crystal & case & theory & remark & reaction energy (to the separated products, at the best site found) [eV] \\
\hline
otherwise H-saturated Ge(110) & reaction SiH2Cl* + H* → SiH2* + HCl(g) (elimination from an adsorbed fragment; the group's Cl leaves with the other site's H) at two bonded surface atoms (Ge-SiH2Cl and Ge-H), slab model with a 1.36 nm² lateral cell & RPBE//r2SCAN+rVV10 & not checked against measurements & 1.96 \\